Calculated properties

We ran r2SCAN on AcCdSbO (space group P4/nmm) and found that its electron effective mass in the ab plane is 0.16 mₑ and its electron m* (∥ c) is 1.4 mₑ.
When NbV₂Mo intermetallic (space group P4/mmm, #123) is calculated with r2SCAN, the imaginary part of the interband dielectric function at 0.5 eV is 125, the imaginary part of the interband dielectric function at 0.75 eV is 57, the imaginary part of the interband dielectric function at 1 eV is 30, the imaginary part of the interband dielectric function at 1.25 eV is 26, the imaginary part of the interband dielectric function at 1.5 eV is 27 and the imaginary part of the interband dielectric function at 2 eV is 29.
When C₂₃H₁₆ (space group P-1, #2) is calculated with r2SCAN+rVV10, the energy spacing of the two uppermost valence bands is 0.01 eV.
We ran r2SCAN on LaCu2Au (space group Cmcm) and found that its cell volume per atom is 19 Å³ per atom.
When Ir₅Zn₂GeB₂ (space group P4/mbm, #127) is calculated with r2SCAN, the ⟨ε2^inter⟩ (800–2500 nm) is 25.
When Y4MgSn4 (space group Pnma) is calculated with r2SCAN, the distance between the nearest magnesium and tin atoms is 2.88 Å, the smallest tin–tin separation d_min is 2.91 Å and the distance between the nearest yttrium and tin atoms is 3.01 Å.
We ran r2SCAN on Nb₂Zn₂Al intermetallic (space group Cmmm, #65) and found that its free-carrier plasma energy without interband screening is 3.69 eV, its minimum unscreened plasma energy over polarizations is 3.50 eV, its lowest plasmon energy is 17.19 eV, its solar energy absorption of an opaque layer is 44 %, its VLT (10 nm film) is 20 % and its width of the photon-energy range with hyperbolic dispersion is 0.00 eV.
When Hf₂PdSi₂ (hafnium palladium silicide) (space group P4/mbm, #127) is calculated with r2SCAN, the ε1 at 633 nm is 3.4 and the ε″(633 nm) is 19.